HSE06 run on NaAg4Br5 in I4/mmm, +1.6% biaxial strain in the (001) plane finished: lattice parameter a = 4.209 angstrom, lattice parameter c = 28.80 angstrom, crystallographic density Dx = 5.558 g/cc, ⟨dNN⟩ = 2.864 angstrom, shortest Ag–X distance (X in the first shell) = 2.843 angstrom, distance from silver to the furthest atom in its first coordination sphere = 2.977 angstrom
SG4 run on ZrTi3Si4 in Cm, +1% axial strain in the [100] direction finished: atomic volume = 15 A^3/atom
r²SCAN+SOC run on C7Si in R3m finished: atomic volume = 7 A^3/atom
HISS run on Nb2B in R3m finished: density of states within about 0.2 eV of the Fermi energy = 0.466 states/eV per atom
HSE06+D3(BJ) run on MgZn2Cl6 in C2/m finished: atomic volume = 21 A^3/atom
r²SCAN run on KNaYScTe4 in P2/m finished: atomic volume = 33 A^3/atom
HSE06 run on Ba3Fe2PbO9 in P-3m1 (remark: not the ground state) finished: calculated energy gap = 0.0 eV
PBEsol run on Al4GaN5 in Immm, under biaxial strain of -3.6% in the (001) plane finished: atomic volume = 8 A^3/atom
LAK run on BaMgAl3 in I-4m2 finished: E_form = -0.2 eV per atom
vdW-DF run on CaCdO2 in P4/mmm finished: enthalpy of mixing ΔH_mix from the Fm-3m end members CaO and CdO = -20.81 meV per atom
MEAM (force field) run on VPt in P4/mmm, -2% biaxial strain in the (001) plane (remark: without LO-TO splitting) finished: highest Γ-point phonon frequency = 258 cm⁻¹
vdW-DF2 run on AuPS2 in Pm, under biaxial strain of +1% in the (100) plane finished: lowest zone-center optical phonon frequency (negative if imaginary) = 71.25 cm⁻¹
HSE06 run on HfZrTiN3 in P-6m2 finished: calculated energy gap = 0.0 eV
WC run on Ta3As in Pm-3n finished: E_form = -0.2 eV per atom
HSE06 run on SrLu2S2H4 in I4/mmm, +1% uniaxial deformation along [100], cell otherwise fixed finished: ⟨dNN⟩ = 2.451 angstrom, shortest Sr–X distance (X in the first shell) = 2.407 angstrom, distance from strontium to the furthest atom in its first coordination sphere = 2.420 angstrom
PBEsol run on Sr4SnTe5 in I4/mmm finished: E_form = -1.4 eV per atom